DFT results

SOGGA11 gives Hg3Te4Zn (Amm2) (P = 1 GPa) a wavenumber of the lowest-lying optical phonon at the Brillouin zone centre (negative if imaginary) of 19.70 cm^-1. rev-vdW-DF2 gives Ca2MgBiAs (Cmc21) a calculated VBM–CBM gap of 0.6 eV. MACE-MPA-0 (machine-learned potential) gives B2Cu2Mg (I4/mmm) a cell volume per atom of 11 Å^3/atom. PET-OMAD-S (machine-learned potential) predicts that NaAg3TiSe4 (P-43m) (remark: without LO-TO splitting) has an ω_max(Γ) of 303 cm^-1. r2SCAN+D3(BJ) gives AsS3Zn (C2/m) (ε_biax = +1.5% in the (001) plane, all other strains zero) a wavenumber of the lowest-lying optical phonon at the Brillouin zone centre (negative if imaginary) of 48.84 cm^-1. HSE predicts that B1 CTa has a near-Fermi-level density of states (DOS, window half-width ≈ 0.2 eV) of 0.251 states/eV per atom and a mean Fermi velocity ⟨v_F⟩ of 11.98 10⁵ m/s. r²SCAN gives Gd2PtRu3 (R-3m) (remark: doubtful) a near-Fermi-level density of states (DOS, window half-width ≈ 0.2 eV) of 0.777 states/eV per atom, a spin polarization around the Fermi energy of -8.68 %, a Hill-averaged shear modulus G_H of 45.74 GPa, a Hill Young's modulus E_H of 125.3 GPa, an elastic tensor component C11 of 227.9 GPa and an elastic tensor component C12 of 167.9 GPa. GFN1-xTB (tight binding) predicts that In4N3P (P3m1) has a cell volume per atom of 20 Å^3/atom. HSE gives O4SnTi (I41/amd) (at the lattice parameters of HfSnO4) a calculated direct band gap of 3.855 eV. DFT-LDA gives Ge2La3SiZn3 (R32) a cell volume per atom of 22 Å^3/atom. r²SCAN gives HfTi2GeO8 (Immm) (remark: without LO-TO splitting) an ω_max(Γ) of 832 cm^-1. r²SCAN predicts that Co2FeGe4MnSc2 (C222) (remark: not the ground state) has a wavenumber of the lowest-lying optical phonon at the Brillouin zone centre (negative if imaginary) of 40.48 cm^-1. HSE gives AlRuTa (Imma) a cell volume per atom of 15 Å^3/atom. HSE gives W2Mo4Co3Ru (Amm2) an E_f of 0.1 eV atom⁻¹. vdW-DF3-opt2 predicts that Ca2HgNSb (P4/mmm) has a wavenumber of the lowest-lying optical phonon at the Brillouin zone centre (negative if imaginary) of 40.94 cm^-1. HSE predicts that As3In4N (Amm2) (-2.25% (001) biaxial strain) has a wavenumber of the lowest-lying optical phonon at the Brillouin zone centre (negative if imaginary) of 36.50 cm^-1.